First-principles data

ZnO(10-10) (wurtzite, clean surface), surface Zn atom (bonded to 3 O, and to F of the adsorbate; 0.1 Å above the adsorbate-free surface's top heavy atom; Zn-O 1.96 to 2.09 Å, Zn-adsorbate F 1.90 Å) beside reacted NF3 (split into FN (on O) and 2 × F (on Zn)), coverage 0.75 per nm²
functional: r2SCAN ΔSCF on r2SCAN+rVV10 geometries
remark: its lab check passed, but had no case like this; its calibration, in a metal, may not carry over; other products may be lower
Zn 2p3/2 BE (vs. E_vac of the adsorbate-free surface, one-point calibration to experiment): 1026.83 eV